Calculated properties

Compound & Symmetry & Case & Functional & Remark & Result \\
\hline
Hf$_{2}$TiGe$_{2}$ & P4/mbm, tetragonal & (1 0 1) surface, 9.8 Å film & SG4 & - & electronic density of states near the Fermi level (within about 0.2 eV) 0.986 states/eV per atom \\
LiYCu2P2 & - & (10-10) film, about 14 Å thick, with Au for the outermost Cu & r2SCAN & - & electronic density of states near the Fermi level (within about 0.2 eV) 0.147 states/eV per atom \\
RuPdGa$_{2}$ & Fm$\bar{3}$m, cubic & (1 1 0) surface, 4.3 Å film & r2SCAN & - & electronic density of states near the Fermi level (within about 0.2 eV) 0.544 states/eV per atom \\
MgYAlGe$_{2}$ & P3m1, trigonal & - & HISS & - & electronic density of states near the Fermi level (within about 0.2 eV) 0.082 states/eV per atom \\
Hf$_{2}$PdCu$_{2}$ & P4/mbm, tetragonal & (1 0 0) surface, 13.6 Å film & r2SCAN+D3(BJ)-ATM & - & electronic density of states near the Fermi level (within about 0.2 eV) 0.776 states/eV per atom \\
TiW2Mn & P4/nmm & (100) surface, 6.5 Å film & r2SCAN & doubtful: a missing or small moment may come from starting with too little spin, or none & electronic density of states near the Fermi level (within about 0.2 eV) 1.028 states/eV per atom \\
PtAl$_{2}$ (platinum dialuminide) & - & slab model of the (311) surface, about 7 Å thick, with Ni for the outermost Al & r2SCAN & - & electronic density of states near the Fermi level (within about 0.2 eV) 0.411 states/eV per atom \\
CoPtNi$_{2}$ & I4/mmm, tetragonal & - & r2SCAN & - & electronic density of states near the Fermi level (within about 0.2 eV) 1.046 states/eV per atom; mean Fermi velocity ⟨v$_{F}$⟩ 3.164 10⁵ m/s; spin polarization ratio near the Fermi energy -72.33 %; largest atomic spin magnetic moment 1.992 μ_B \\
HfTaSe2Te2 & P2/m & - & r2SCAN+D3(BJ) & - & electronic density of states near the Fermi level (within about 0.2 eV) 0.421 states/eV per atom \\
Pd$_{6}$BBi$_{2}$ & Fm$\bar{3}$m, cubic & (1 1 1) surface, 14.5 Å film & PBEsol & doubtful & electronic density of states near the Fermi level (within about 0.2 eV) 0.558 states/eV per atom \\
RuCo$_{2}$Cu & I$\bar{4}$m2, tetragonal & (1 0 0) surface, 7.0 Å film & rev-vdW-DF2 & - & electronic density of states near the Fermi level (within about 0.2 eV) 1.440 states/eV per atom; spin polarization ratio near the Fermi energy -33.30 %; largest atomic spin magnetic moment 1.812 μ_B \\
CoNiZnGe & F$\bar{4}$3m, cubic & (1 1 0) surface, 4.0 Å film & PBEsol & - & electronic density of states near the Fermi level (within about 0.2 eV) 0.592 states/eV per atom; largest atomic spin magnetic moment 0.000 μ_B \\
Sc$_{6}$Te$_{2}$Se & C2/m, monoclinic & (0 1 0) surface, 7.6 Å film & r2SCAN & - & electronic density of states near the Fermi level (within about 0.2 eV) 1.000 states/eV per atom \\
RuRhCoAl & P3m1, trigonal & (11$\bar{2}$0) surface, 5.4 Å film & HSE06 & - & electronic density of states near the Fermi level (within about 0.2 eV) 0.386 states/eV per atom; spin polarization ratio near the Fermi energy 9.26 %; largest atomic spin magnetic moment 2.359 μ_B \\
SrAu$_{2}$Ag$_{2}$ & I4/mmm, tetragonal & (1 0 0) surface, 6.2 Å film & vdW-DF3-opt2 & doubtful & electronic density of states near the Fermi level (within about 0.2 eV) 0.371 states/eV per atom \\
Mg3Sc4Al & P4/mmm & (110) surface, 9.9 Å film & r2SCAN & - & electronic density of states near the Fermi level (within about 0.2 eV) 1.191 states/eV per atom \\
BaMg2Ge2 & I4/mmm & (100) surface, 6.9 Å film & r2SCAN+SOC & - & electronic density of states near the Fermi level (within about 0.2 eV) 0.489 states/eV per atom \\
ScSbTe & Pnma, orthorhombic & (0 1 0) surface, 8.1 Å film & BEEF-vdW & - & electronic density of states near the Fermi level (within about 0.2 eV) 0.214 states/eV per atom \\
Mg2Au3Cu & Cmmm & (010) surface, 13.4 Å film & MS-B86bl & - & electronic density of states near the Fermi level (within about 0.2 eV) 0.319 states/eV per atom \\
Fe$_{4}$Co$_{3}$ & R$\bar{3}$m, rhombohedral & - & PBEsol & - & electronic density of states near the Fermi level (within about 0.2 eV) 0.645 states/eV per atom; spin polarization ratio near the Fermi energy -51.89 %; Hill shear modulus 109.1 GPa; VRH-averaged elastic modulus E 281.0 GPa; single-crystal elastic constant C11 394.7 GPa; single-crystal elastic constant C12 152.1 GPa \\
Ni$_{6}$SiS$_{2}$ & I4mm, tetragonal & (1 0 0) surface, 6.9 Å film & SG4 & - & electronic density of states near the Fermi level (within about 0.2 eV) 0.783 states/eV per atom \\
Zr2NiZn3 & P63/mmc & (10-10) surface, 13.2 Å film & BEEF-vdW & - & electronic density of states near the Fermi level (within about 0.2 eV) 1.034 states/eV per atom \\
ordered HfSe$_{1.25}$Te$_{0.75}$ & Pm, monoclinic & freestanding sheet, 2 layers & rVV10 & - & electronic density of states near the Fermi level (within about 0.2 eV) 0.124 states/eV per atom \\
Lu$_{5}$Ir$_{2}$ & C2/c, monoclinic & (0 0 1) surface, 10.4 Å film & HSE06 & - & electronic density of states near the Fermi level (within about 0.2 eV) 0.683 states/eV per atom \\
La$_{3}$Pt$_{3}$P$_{2}$ & Cmcm, orthorhombic & (0 1 0) surface, 11.0 Å film & r2SCAN+SOC & - & electronic density of states near the Fermi level (within about 0.2 eV) 0.473 states/eV per atom \\
UHg$_{2}$ & P6/mmm, hexagonal & (10$\bar{1}$1) surface, 9.8 Å film & r2SCAN & - & electronic density of states near the Fermi level (within about 0.2 eV) 0.923 states/eV per atom; spin polarization ratio near the Fermi energy 19.33 %; largest atomic spin magnetic moment 2.371 μ_B \\
TaWMo & Fmm2, orthorhombic & - & r2SCAN & - & electronic density of states near the Fermi level (within about 0.2 eV) 0.465 states/eV per atom; mean Fermi velocity ⟨v$_{F}$⟩ 7.546 10⁵ m/s \\
Pd$_{6}$Ag$_{5}$Bi & Cmmm, orthorhombic & (0 1 0) surface, 6.2 Å film & PBEsol & doubtful & electronic density of states near the Fermi level (within about 0.2 eV) 0.295 states/eV per atom \\
Hf2ZnIn & P4/mmm & (110) surface, 6.4 Å film & r2SCAN & - & electronic density of states near the Fermi level (within about 0.2 eV) 0.932 states/eV per atom \\
Y3CuAl3Ge2 & P-62m & (10-10) surface, 6.0 Å film & r2SCAN & - & electronic density of states near the Fermi level (within about 0.2 eV) 0.271 states/eV per atom \\
LaFeSn$_{3}$ & I4mm, tetragonal & (1 0 0) surface, 7.0 Å film & PBEsol & - & electronic density of states near the Fermi level (within about 0.2 eV) 0.897 states/eV per atom; spin polarization ratio near the Fermi energy -59.84 %; largest atomic spin magnetic moment 2.301 μ_B \\
MgPtAgGa & F$\bar{4}$3m, cubic & (1 1 0) surface, 6.7 Å film & MS-PBEl & doubtful & electronic density of states near the Fermi level (within about 0.2 eV) 0.340 states/eV per atom \\